rhombohedral GeBiSbTe₄ [R3m], biaxially strained by +1.6% in the (0001) plane | DFT (r2SCAN) (remark: doubtful: the gap is so narrow that the bands may be crossed or inverted) | theoretical smallest direct gap 0.154 eV [observed: unstrained GeBiSbTe4 (trigonal, R-3m): band gap 0.2 eV]
tetragonal GeSiO₄ [P-42₁m], biaxially strained by +2.4% in the (100) plane | DFT (PBEsol) | volume 8.9 Å³ per atom
tetragonal Bi₂ScAlO₆ [P4/mmm] | MACE-MPA-0 (machine-learned potential) | volume 12.4 Å³ per atom
Sc2PbSnO6 [Pmm2] | DFT (PBEsol) | hole mass (harmonic mean over directions) 0.717 m_e